We ran LAK on Ge6Si5C3 (Cm) (+2% uniaxial strain along [001]) and found that its density of electronic states g(E) within roughly 0.4 eV on either side of the Fermi level is 0.036 states/eV per atom.
When Hf3SnSe3Te5 (P3m1) (at 3 GPa) is calculated with rev-vdW-DF2, the density of electronic states g(E) within roughly 0.4 eV on either side of the Fermi level is 0.319 states/eV per atom.